Calculations on VPSe in Immm with PBEsol+DMFT yield a maximum PM-phase persistent d-shell moment of 0.421 μ_B, a maximum instantaneous local moment of a d shell of 1.857 μ_B and a quasiparticle mass renormalisation of 1.372. Calculations on MnCo in Pnma with PBEsol+DMFT yield a maximum PM-phase persistent d-shell moment of 0.469 μ_B, a maximum instantaneous local moment of a d shell of 2.119 μ_B and a quasiparticle mass renormalisation of 1.549. Calculations on Ba2LaRuO6 in P-1 with PBEsol+DMFT yield a maximum PM-phase persistent d-shell moment of 2.409 μ_B and a maximum instantaneous local moment of a d shell of 2.720 μ_B. Calculations on CuNi3 in Pmm2 with PBEsol+DMFT yield a maximum PM-phase persistent d-shell moment of 0.328 μ_B, a maximum instantaneous local moment of a d shell of 1.024 μ_B and a quasiparticle mass renormalisation of 2.283. Calculations on Ag4Ni5 in I4/m with PBEsol+DMFT yield a maximum PM-phase persistent d-shell moment of 0.463 μ_B, a maximum instantaneous local moment of a d shell of 1.040 μ_B and a quasiparticle mass renormalisation of 3.036. Calculations on GaCr3C2 in P63/mmc (+0.5% uniaxial strain parallel to [11-20]) with PBEsol+DMFT yield a maximum PM-phase persistent d-shell moment of 0.537 μ_B, a maximum instantaneous local moment of a d shell of 1.983 μ_B and a quasiparticle mass renormalisation of 1.474. Calculations on Ag3Ni5 in Fmmm (-3.6% axial strain along [100] at fixed cross-section) with PBEsol+DMFT yield a maximum PM-phase persistent d-shell moment of 0.420 μ_B, a maximum instantaneous local moment of a d shell of 1.018 μ_B and a quasiparticle mass renormalisation of 2.829. With PBEsol+DMFT, we obtain for MnPt7 in I4/mmm a maximum PM-phase persistent d-shell moment of 3.945 μ_B and a maximum instantaneous local moment of a d shell of 4.053 μ_B. Calculations on Ag2Nb in P6/mmm with PBEsol+DMFT yield a maximum PM-phase persistent d-shell moment of 0.134 μ_B, a maximum instantaneous local moment of a d shell of 1.800 μ_B and a quasiparticle mass renormalisation of 1.150. With PBEsol+DMFT, we obtain for GaZnCo2Pt2Hf2 in P-4m2 a maximum PM-phase persistent d-shell moment of 0.937 μ_B, a maximum instantaneous local moment of a d shell of 1.571 μ_B and a quasiparticle mass renormalisation of 2.877. With PBEsol+DMFT, we obtain for NbAuIn in P63/mmc a maximum PM-phase persistent d-shell moment of 0.414 μ_B, a maximum instantaneous local moment of a d shell of 1.844 μ_B and a quasiparticle mass renormalisation of 1.280. Calculations on MnY2Mg2S6 in C2/m (cell parameters taken from Mg2Sc2MnS6) with PBEsol+DMFT yield a maximum PM-phase persistent d-shell moment of 4.732 μ_B and a maximum instantaneous local moment of a d shell of 4.760 μ_B. Calculations on Bi3RhMn in Cmmm with PBEsol+DMFT yield a maximum PM-phase persistent d-shell moment of 4.046 μ_B and a maximum instantaneous local moment of a d shell of 4.117 μ_B. With PBEsol+DMFT, we obtain for Mn3CoFe2 in P2/m (remark: not the ground state) a maximum PM-phase persistent d-shell moment of 0.865 μ_B, a maximum instantaneous local moment of a d shell of 2.204 μ_B and a quasiparticle mass renormalisation of 1.848. Calculations on MnGaCu2Se4 in Fmm2 with PBEsol+DMFT yield a maximum PM-phase persistent d-shell moment of 4.237 μ_B and a maximum instantaneous local moment of a d shell of 4.313 μ_B. With PBEsol+DMFT, we obtain for MnBAsO in Pmc21 a maximum PM-phase persistent d-shell moment of 4.531 μ_B and a maximum instantaneous local moment of a d shell of 4.586 μ_B. Calculations on Zr6CrAs2 in P-62m (at 20 GPa) with PBEsol+DMFT yield a maximum PM-phase persistent d-shell moment of 0.195 μ_B, a maximum instantaneous local moment of a d shell of 1.938 μ_B and a quasiparticle mass renormalisation of 1.042. With PBEsol+DMFT, we obtain for MnFe3 in Pmma (+1.5% uniaxial strain along [100]) a maximum PM-phase persistent d-shell moment of 1.639 μ_B and a maximum instantaneous local moment of a d shell of 2.519 μ_B. Calculations on MnNi6Al in P4/mmm (on the lattice of MnNi6In) with PBEsol+DMFT yield a maximum PM-phase persistent d-shell moment of 3.622 μ_B and a maximum instantaneous local moment of a d shell of 3.771 μ_B. With PBEsol+DMFT, we obtain for Al5CoPt4 in P4/mmm a maximum PM-phase persistent d-shell moment of 0.405 μ_B, a maximum instantaneous local moment of a d shell of 1.353 μ_B and a quasiparticle mass renormalisation of 1.323. Calculations on Sr2FeNbO6 in Fm-3m with PBEsol+DMFT yield a maximum PM-phase persistent d-shell moment of 4.663 μ_B and a maximum instantaneous local moment of a d shell of 4.695 μ_B. With PBEsol+DMFT, we obtain for manganese telluride (MnTe) in P63/mmc (remark: not the ground state) a maximum PM-phase persistent d-shell moment of 3.597 μ_B and a maximum instantaneous local moment of a d shell of 3.728 μ_B. Calculations on VBiF6 in Fm-3m with PBEsol+DMFT yield a maximum PM-phase persistent d-shell moment of 1.965 μ_B and a maximum instantaneous local moment of a d shell of 2.079 μ_B. With PBEsol+DMFT, we obtain for FeO2I in C2/m a maximum PM-phase persistent d-shell moment of 4.804 μ_B and a maximum instantaneous local moment of a d shell of 4.822 μ_B. Calculations on Zn4NiLu in F-43m (cell parameters taken from LuRuZn4) with PBEsol+DMFT yield a maximum PM-phase persistent d-shell moment of 0.100 μ_B, a maximum instantaneous local moment of a d shell of 0.964 μ_B and a quasiparticle mass renormalisation of 1.154. With PBEsol+DMFT, we obtain for Fe2Pd8Ni in C2/m a maximum PM-phase persistent d-shell moment of 3.019 μ_B and a maximum instantaneous local moment of a d shell of 3.126 μ_B. Calculations on RuBaN3 in Pmc21 with PBEsol+DMFT yield a maximum PM-phase persistent d-shell moment of 0.099 μ_B, a maximum instantaneous local moment of a d shell of 1.539 μ_B and a quasiparticle mass renormalisation of 1.120. Calculations on Ga3Co2Mn in P4/mmm (external pressure of 4 GPa) with PBEsol+DMFT yield a maximum PM-phase persistent d-shell moment of 2.237 μ_B and a maximum instantaneous local moment of a d shell of 2.766 μ_B. With PBEsol+DMFT, we obtain for Bi4Pd3NiZr4 in Fmm2 a maximum PM-phase persistent d-shell moment of 0.066 μ_B, a maximum instantaneous local moment of a d shell of 1.033 μ_B and a quasiparticle mass renormalisation of 1.033. Calculations on Co5Ir in P-62m with PBEsol+DMFT yield a maximum PM-phase persistent d-shell moment of 0.720 μ_B, a maximum instantaneous local moment of a d shell of 1.627 μ_B and a quasiparticle mass renormalisation of 1.962. Calculations on dicalcium cuprate (Ca2CuO3) in Immm with PBEsol+DMFT yield a maximum PM-phase persistent d-shell moment of 0.746 μ_B and a maximum instantaneous local moment of a d shell of 0.904 μ_B. Calculations on Al2Ti6C in Fm-3m with PBEsol+DMFT yield a maximum PM-phase persistent d-shell moment of 0.261 μ_B, a maximum instantaneous local moment of a d shell of 1.636 μ_B and a quasiparticle mass renormalisation of 1.218.